a vacancy of W in amorphous WN, mean over sites / PBEsol on r²SCAN geometries (remark: not checked against measurements; a learned potential made the glass; sites were chosen for an easy hop of the host's atom) / barrier for a nearby tungsten atom to jump into the vacant site: 1.20 eV
H$_2$PO$_4$⁻-mediated Ga–N bond scission in the GaN model cluster Ga(OH)$_2$(H$_2$O)-NHGa(OH)$_2$(H$_2$O) in water, 3 added explicit waters, c(etchant) = 1 mol/L, via initial addition of the new group to the metal / PBE0-D3(BJ)/SMD//B3LYP-D4 (remark: this method missed its lab check; includes the metal's uptake of water; the metal may hold too few waters; forms with a further bridge, which can be much lower, were left out) / Gibbs energy change ΔG for forming the prereaction complex from the separated reactants at 25 °C: -26.1 kJ/mol / Gibbs energy of activation Δ‡G for TS1 measured from the isolated reactants (formation of the Ga-O bond, 25 °C): 3.9 kJ/mol / G$_{rel}$ of the intermediate after coordination of a new non-water ligand to the metal and before bond cleavage (25 °C, reference: separated reactants): -48.1 kJ/mol / relative free energy of TS2 at 25 °C (Ga-N cleavage, separated reactants taken as zero): 13.8 kJ/mol / free energy of the product complex with respect to the isolated reactants at 25 °C: -46.4 kJ/mol
gas-phase dissociation In(O)Me → InMe + O / ωB97M-V//ωB97X-D3(BJ) (remark: not checked against measurements) / bond strength (BDE, 0 K): 3.29 eV
amorphous In-Ga-Zn oxide (In:Ga:Zn = 1:3:2), O atom (bonded to 2 Ga at 1.81 to 1.82 Å), defect-free, quenched sample 5 / r2SCAN (remark: such values missed their lab check; a learned potential made the glass; the sign means little, as η is near 1) / oxygen-17 quadrupolar coupling C_Q: -5.16 MHz / electric field gradient asymmetry parameter: 0.99